Simulation summary

Mo((CH3)3CN)2Cl2 adsorbed on Mo(110) precovered with 11.4 H per nm² (1.75 nm² cell) was studied in rev-vdW-DF2 (remark: this method missed its lab check on clean surfaces), where its chemisorption or physisorption energy (negative if bound) equals -4.23 eV.
Within optB88-vdW//rev-vdW-DF2, CHCCHCHCCH adsorbed on Rh(100) (remark: the same calculation in rev-vdW-DF2 missed its lab check) is found to have a chemisorption or physisorption energy (negative if bound) of -6.30 eV and a formation energy referenced to gas-phase CH₄ and H₂ of 4.93 eV.
Within RPBE//rev-vdW-DF2, Ti(N(CH3)2)2Cl2 adsorbed on Al-terminated Al3Ti(110) precovered with 2.9 N(CH3)2 per nm² (surface cell area 1.4 nm²) (remark: the same calculation in rev-vdW-DF2 missed its lab check on clean surfaces; the layer rearranges into a higher form than its reference, and a lower one may exist) is found to have a chemisorption or physisorption energy (negative if bound) of 2.22 eV and a change in adsorbate binding energy from the clean surface (positive = weakened, negative = strengthened) of 2.38 eV.
Within r²SCAN+rVV10//rev-vdW-DF2, F adatom on Al-terminated Ni₂Al₃(10-11) (remark: the same calculation in rev-vdW-DF2 missed its lab check) is found to have a chemisorption or physisorption energy (negative if bound) of -5.90 eV and a formation energy referenced to gas-phase HF and H₂ of -2.23 eV.